Task: estimate the WC result for the (0001) surface of Ag3Sn in P63/mmc (7.1 Å film) (remark: doubtful: the k-mesh, or the interpolation on it, may be too coarse).
Answer: mean density of states in a window of roughly ±0.2 eV centred on EF 0.349 states/eV per atom

Q: What does r²SCAN give for SnPd₄Ag in R3, no. 146?
A: The bulk modulus K is 155 GPa.

Q: What does r²SCAN give for Co₆Ru₃In₂MgC₃ in C2/m, no. 12 (remark: doubtful: it includes the strain energy of another functional's geometry)?
A: The mixing energy relative to MgRuCo₂C and InRuCo₂C in the P4/mmm structure is -8.762 meV atom⁻¹.

Task: estimate the GGA-PBEsol result for Te at the In position (Te_In) in wurtzite indium phosphide in P6₃mc, no. 186 (1/24 substitution) (remark: doubtful: the moment doesn't fit the electron count, so bands are partly filled on this k-mesh).
Answer: net spin magnetic moment per cell 0.751 μ_B and largest on-site spin moment 0.178 μ_B

Q: What does HSE give for the (111) surface of Fe3As in Pm-3m (8.3 Å film)?
A: The net magnetization is 2.17 Bohr magnetons per atom.

Q: What does r²SCAN give for a (100) slab of NaBGeO₄ in I4̄, no. 82 (d_slab = 4.8 Å)?
A: The valence band maximum below the vacuum level is 6.03 eV.

Task: estimate the GW (G0W0@r2SCAN) result for hexagonal barium bromide in P6̄2m, no. 189.
Answer: theoretical Eg (direct) 5.820 eV

Q: What does r²SCAN give for a (100) slab of NbCs₂Cl₄I₂ in I4/mmm, no. 139 (d_slab = 3.9 Å)?
A: The avg. NN distance rNN is 2.763 Å, the separation of the film's two opposite outermost atomic planes is 3.388 Å and the minimum interatomic distance is 2.422 Å.

Q: What does GGA-PBEsol give for Al2S2Se in I41md?
A: The bulk modulus K is 29 GPa.

Task: estimate the GGA-PBEsol result for orthorhombic lanthanum yttrium oxide in Pnma, no. 62.
Answer: V/N 15.0 A^3/atom

Q: What does GGA-PBEsol give for W₅As₄ in I4/m, no. 87?
A: The stiffness matrix element C33 is 304.1 GPa, the stiffness matrix element C44 is 112.7 GPa, the Poisson's ratio νH in the Hill approximation is 0.274, the longitudinal wave velocity of the polycrystalline aggregate is 4.856 km/s, the transverse elastic wave velocity in the polycrystal is 2.708 km/s and the Debye characteristic temperature from elastic data is 351.7 K.

Q: What does vdW-DF2 give for a (100) slab of ZnPtRhTi in I4̄m2, no. 119 (d_slab = 6.0 Å)?
A: The work function φ is 4.84 eV.

Task: estimate the HSE result for Li at the W position (Li_W) in 2H-tungsten ditelluride (1/8 substitution).
Answer: theoretical gap between the highest occupied and lowest unoccupied levels 0.000 eV

Task: estimate the r2SCAN+rVV10 result for a (111) slab of CrSc₂H₆ in Fm3̄m, no. 225 (d_slab = 7.5 Å).
Answer: E_vac − E_CBM 2.18 eV

Q: What does r²SCAN give for a neutral Pt vacancy (next to 2 Ni, 8 Pt and 2 Zn) in Pt6NiZn2 in Fmmm (27-atom cell)?
A: The average outward relaxation of the first-neighbor shell around the defect is -0.055 Å and the largest atomic shift in the host crystal is 0.092 Å.

Q: What does r²SCAN give for a (100) slab of Al₂Ti₂Hf in P4/mbm, no. 127 (d_slab = 3.7 Å)?
A: The avg. NN distance rNN is 2.753 Å, the separation of the film's two opposite outermost atomic planes is 2.179 Å and the minimum interatomic distance is 2.686 Å.

Q: What does vdW-DF-C09 give for a neutral S-site vacancy (V_S) (site 2 of 7) in ReMo₃S₇Te in Pm, no. 6 (24-atom cell, chemical potentials of the pure elements) (remark: doubtful: it includes the strain energy of another functional's geometry)?
A: The defect formation energy is 3.94 eV.

Task: estimate the DD-PBE0 result for Al₂Ga₆As₇Sb in Pmm2, no. 25.
Answer: theoretical width of the largest electronic gap close to EF 1.049 eV and theoretical gap between the highest occupied and lowest unoccupied levels 1.049 eV

Q: What does r²SCAN give for Br substituting for Cl (1-fold site) in K2NbCl6 in P4/mnc (1 in 24)?
A: The unit-cell parameter a is 6.917 Å, the unit-cell edge length c is 10.31 Å, the mean nearest-neighbor distance dNN of the dopant site is 2.584 Å and the relative variation of the volume per atom is 0.863 %.

Q: What does r²SCAN give for Ca2Mn3O8 in C2/m (remark: not the ground state)?
A: The net magnetization is 0.69 Bohr magnetons per atom.

Q: What does r2SCAN+D3(BJ) give for a sheet of TeAsCl in P3m1 (1 layer)?
A: The avg. NN distance rNN is 2.736 Å, the separation of the outermost nuclei along the surface normal is 3.148 Å and the unit-cell parameter a is 3.890 Å.

Q: What does GGA-PBEsol give for a (010) slab of V₃Se₄ in C2/m, no. 12 (d_slab = 5.0 Å) (remark: not the ground state)?
A: The mean density of states in a window of roughly ±0.2 eV centred on EF is 0.629 states/eV per atom, the spin polarisation of the electronic states near the Fermi level is 23.45 % and the largest on-site spin moment is 1.697 μ_B.

Q: What does HSE give for a (100) slab of TlLu₂F₇ in Cmmm, no. 65 (d_slab = 10.3 Å)?
A: The E_surf is 0.37 J/m².

Q: What does r²SCAN give for a neutral Nb-site vacancy (V_Nb) in Nb₂ScSi₂ in P4/mbm, no. 127 (30-atom cell, chemical potentials of the pure elements)?
A: The defect formation energy is 3.74 eV.